Relaxed structures from a DFT study of the reaction O-Sn(NMe2)3* + H2O → O-Sn(NMe2)2(OH)* + HNMe2 (co-reactant's ligand exchange; following O-H* + Sn(NMe2)4 → O-Sn(NMe2)3* + HNMe2; the grafted Sn is bonded to two O of the surface) on hydroxylated monoclinic HfO2(-111), with 2.3 terminal OH and 2.3 bridging OH per nm²

They can include metastable forms and reference structures, such as a clean host or a free molecule. Learned potentials proposed many of the starting structures, and made any amorphous part.

A slab (C4H24Hf36N2O79Sn), relaxed in r2SCAN+rVV10 with the first 45 atoms held:
146
Lattice="11.8704 0 0 -4.9449 11.0328 0 0 0 30" pbc="T T F"
H 5.751 0.775 6.004
H 0.148 4.439 6
H 6.411 8.122 6.001
O 6.536 0.742 6.556
O 0.933 4.409 6.553
O 7.196 8.091 6.554
H 7.313 2.317 6.789
H 1.708 5.995 6.787
H -3.897 9.674 6.787
O 7.827 3.063 7.194
O 2.221 6.74 7.193
O -3.384 10.418 7.194
O 10.59 0.437 7.717
O 4.985 4.115 7.717
O -0.62 7.793 7.717
O 4.18 0.523 7.891
O -1.425 4.201 7.891
O 4.84 7.878 7.891
O 1.743 1.992 8.309
Hf 9.5 2.307 8.263
O 8.008 5.67 8.308
Hf 3.895 5.984 8.263
O 2.403 9.348 8.307
Hf -1.71 9.662 8.263
Hf 6.26 0.164 8.485
O 8.253 0.694 8.528
Hf 3.756 2.563 8.468
Hf 0.655 3.841 8.484
O 2.648 4.372 8.528
Hf -1.849 6.241 8.467
Hf 6.92 7.519 8.484
O -2.957 8.05 8.527
Hf 4.416 9.918 8.467
Hf 0.508 0.409 8.787
Hf 6.774 4.087 8.787
Hf 1.168 7.764 8.787
O 5.817 2.116 9.188
O 0.213 5.793 9.187
O 6.478 9.47 9.187
O -0.556 2.245 9.378
O 5.71 5.923 9.378
O 0.104 9.6 9.378
O 8.502 3.201 9.728
O 2.897 6.879 9.728
O -2.708 10.556 9.728
O 3.698 2.761 10.431
O -1.911 6.449 10.436
O 4.361 10.118 10.433
O 6.608 0.146 10.789
O 1.007 3.821 10.786
O 7.284 7.504 10.8
O 0.208 0.293 10.94
O 6.474 3.981 10.937
O 0.864 7.662 10.945
Hf 5.492 1.974 11.289
Hf -0.123 5.663 11.306
Hf 6.157 9.329 11.294
Hf -0.269 2.274 11.534
Hf 6.001 5.96 11.543
O 4.221 0.415 11.623
O -1.383 4.083 11.606
O 4.887 7.77 11.611
Hf 0.387 9.638 11.595
O 9.623 1.677 11.666
Hf 8.511 3.49 11.748
O 4.022 5.364 11.667
Hf 2.903 7.179 11.746
O -1.585 9.033 11.697
Hf -2.689 10.842 11.755
Hf 8.358 0.119 11.976
Hf 2.757 3.807 11.965
Hf -2.826 7.454 12.016
O 1.778 1.785 12.351
O 8.038 5.468 12.368
O 2.428 9.158 12.354
O 7.226 1.946 12.503
O 1.633 5.635 12.493
O -3.968 9.303 12.523
O 4.561 3.017 12.833
O 5.209 10.357 12.842
O -1.064 6.644 12.86
O -0.28 2.525 13.563
O 5.985 6.214 13.578
O 0.361 9.909 13.627
O 8.799 3.487 13.898
O 3.218 7.198 13.904
O 2.423 3.685 14.047
O -2.393 10.884 13.978
O -3.155 7.327 14.137
O 3.094 11.029 14.078
Hf 1.472 1.694 14.481
Hf 7.74 5.347 14.503
Hf 2.104 9.04 14.489
O 6.25 8.752 14.736
O 5.6 1.424 14.799
Hf 7.593 1.928 14.802
Hf 4.502 3.26 14.783
O -0.001 5.037 14.762
Hf 1.988 5.608 14.786
Hf -3.662 9.297 14.779
Hf 5.136 10.567 14.801
Hf -1.092 6.811 14.898
O 0.917 7.433 14.933
O 0.227 0.107 14.991
Hf -1.269 3.43 15.031
O 6.517 3.785 15.01
Hf 4.995 7.152 15.029
Hf -0.61 10.92 15.181
O 9.665 1.561 15.427
O 4.059 5.262 15.417
O -1.52 8.919 15.446
O 3.26 1.766 15.521
O 9.505 5.229 15.567
O 3.923 9.018 15.564
O 0.426 2.699 16.097
O 6.69 6.403 16.105
O 1.158 10.063 16.084
H 0.943 3.462 16.473
H 7.202 7.14 16.507
H 1.683 10.799 16.492
O 1.718 4.993 16.722
O 7.344 1.353 16.752
O -3.799 8.802 16.751
O -0.942 7.053 17.11
H 8.17 1.315 17.242
H 2.532 4.95 17.23
H 1.665 0.423 17.302
Sn -1.999 8.753 17.534
N -1.266 10.765 17.515
H -1.116 6.311 17.698
H 2.803 1.621 17.922
C 2.532 0.564 17.95
H 5.198 0.937 18.376
H 0.611 10.24 18.359
C -0.182 10.972 18.499
H 2.236 0.306 18.975
N -2.282 8.186 19.469
H 7.627 8.926 19.492
H -0.571 10.888 19.521
H -0.292 7.572 19.759
C -3.425 8.72 20.184
C -1.147 7.936 20.334
H -3.196 9.644 20.74
H 8.088 7.984 20.917
H -0.822 8.828 20.894
H -1.401 7.166 21.074

A slab (C4H24Hf36N2O79Sn), relaxed in r2SCAN+rVV10 with the first 45 atoms held:
146
Lattice="11.8704 0 0 -4.9449 11.0328 0 0 0 30" pbc="T T F"
H 5.751 0.775 6.004
H 0.148 4.439 6
H 6.411 8.122 6.001
O 6.536 0.742 6.556
O 0.933 4.409 6.553
O 7.196 8.091 6.554
H 7.313 2.317 6.789
H 1.708 5.995 6.787
H -3.897 9.674 6.787
O 7.827 3.063 7.194
O 2.221 6.74 7.193
O -3.384 10.418 7.194
O 10.59 0.437 7.717
O 4.985 4.115 7.717
O -0.62 7.793 7.717
O 4.18 0.523 7.891
O -1.425 4.201 7.891
O 4.84 7.878 7.891
O 1.743 1.992 8.309
Hf 9.5 2.307 8.263
O 8.008 5.67 8.308
Hf 3.895 5.984 8.263
O 2.403 9.348 8.307
Hf -1.71 9.662 8.263
Hf 6.26 0.164 8.485
O 8.253 0.694 8.528
Hf 3.756 2.563 8.468
Hf 0.655 3.841 8.484
O 2.648 4.372 8.528
Hf -1.849 6.241 8.467
Hf 6.92 7.519 8.484
O -2.957 8.05 8.527
Hf 4.416 9.918 8.467
Hf 0.508 0.409 8.787
Hf 6.774 4.087 8.787
Hf 1.168 7.764 8.787
O 5.817 2.116 9.188
O 0.213 5.793 9.187
O 6.478 9.47 9.187
O -0.556 2.245 9.378
O 5.71 5.923 9.378
O 0.104 9.6 9.378
O 8.502 3.201 9.728
O 2.897 6.879 9.728
O -2.708 10.556 9.728
O 3.695 2.754 10.431
O -1.907 6.45 10.441
O 4.361 10.118 10.432
O 6.606 0.146 10.788
O 1.005 3.825 10.787
O 7.284 7.505 10.803
O 0.207 0.294 10.939
O 6.472 3.98 10.936
O 0.864 7.659 10.946
Hf 5.493 1.974 11.29
Hf -0.126 5.665 11.315
Hf 6.155 9.329 11.293
Hf -0.268 2.275 11.536
Hf 6 5.96 11.539
O 4.224 0.413 11.632
O -1.384 4.085 11.61
O 4.885 7.771 11.611
Hf 0.387 9.634 11.589
O 9.624 1.679 11.668
Hf 8.511 3.49 11.748
O 4.017 5.364 11.663
Hf 2.903 7.178 11.745
O -1.585 9.032 11.693
Hf -2.689 10.846 11.752
Hf 8.358 0.12 11.974
Hf 2.756 3.803 11.963
Hf -2.82 7.453 12.02
O 1.772 1.785 12.352
O 8.036 5.466 12.362
O 2.429 9.158 12.351
O 7.228 1.947 12.499
O 1.629 5.634 12.506
O -3.966 9.308 12.519
O 4.558 3.018 12.829
O 5.206 10.364 12.836
O -1.057 6.645 12.887
O -0.278 2.54 13.567
O 5.979 6.207 13.571
O 0.355 9.873 13.624
O 8.796 3.492 13.904
O 3.207 7.199 13.902
O 2.422 3.677 14.043
O -2.392 10.888 13.97
O -3.168 7.327 14.127
O 3.09 11.026 14.075
Hf 1.469 1.692 14.495
Hf 7.731 5.349 14.494
Hf 2.108 9.037 14.49
O 6.239 8.749 14.699
O 5.589 1.421 14.767
Hf 7.588 1.929 14.803
Hf 4.496 3.255 14.782
O 0.001 5.042 14.807
Hf 1.989 5.599 14.778
Hf -3.67 9.296 14.755
Hf 5.132 10.568 14.797
Hf -1.099 6.821 14.94
O 0.221 0.103 14.977
Hf -1.27 3.433 15.036
O 6.511 3.783 15.009
Hf 4.993 7.153 15.02
O 0.925 7.425 15.001
Hf -0.608 10.914 15.152
O 9.659 1.561 15.421
O 4.06 5.263 15.406
O -1.537 8.902 15.45
O 3.251 1.774 15.551
O 9.496 5.255 15.559
O 3.925 9.014 15.565
O 0.413 2.682 16.101
O 6.682 6.408 16.097
O 1.167 10.072 16.069
H 0.949 3.437 16.475
H 7.192 7.168 16.468
H 1.659 10.804 16.517
O 7.323 1.373 16.748
O 1.775 4.895 16.705
O -3.866 8.749 16.71
H 2.617 4.807 17.159
O -1.272 10.711 17.223
H 8.134 1.338 17.262
N -0.95 7.063 17.41
H 0.771 8.315 17.442
Sn -2.1 8.84 17.545
H 3.284 0.417 17.702
H 1.064 6.611 17.849
H -2.508 5.725 17.933
C 0.374 7.447 17.969
H -0.862 5.093 18.143
C -1.496 5.982 18.246
H 0.29 7.679 19.039
H -1.501 6.262 19.308
H 7.453 8.384 19.338
N -2.524 9.271 19.49
H -0.622 10.034 19.954
C -3.649 8.577 20.089
C -1.456 9.521 20.438
H -3.371 7.619 20.559
H -1.066 8.605 20.912
H -4.096 9.204 20.871
H -1.822 10.169 21.245
